Simulation summary

triclinic C7H13EuN2O12 (P-1) by r²SCAN+rVV10 shifted to the HSE06 gap -> optical absorption edge at 1 μm⁻¹ (direct transitions only) 2.96 eV, theoretical absorption threshold measured from the band-gap energy 0.00 eV, optical absorption edge at 10 μm⁻¹ (direct transitions only) 5.79 eV, α_dir(589 nm) 0.00 per μm, ideal solar cell efficiency for a 0.5 μm thick absorber with direct absorption only 4.5 %
MgPd5Ag2 (I4/mmm) by r2SCAN -> unscreened Drude plasma energy 4.91 eV, minimum unscreened plasma energy over polarizations 4.31 eV, plasmonic FOM (−Re ε/Im ε) at 633 nm 0.52, solar absorptivity of the opaque material 33 %, daylight transmission at 10 nm thickness 27 %, width of the hyperbolic frequency range 0.00 eV
C16H10F4O2S2 (C2/c) by r²SCAN with spin–orbit coupling -> VB spin splitting 0.00 meV, valence-band spin-splitting coefficient α 0.00 eV Å, magnitude of the conduction-band spin splitting 0.00 meV, CB spin-splitting coefficient α 0.00 eV Å
orthorhombic arsenic(III) sulfide (As2S3) (Pnma) by r²SCAN+rVV10 -> average Bader volume per As atom 17.9 Å³, average Bader volume per S atom 24.8 Å³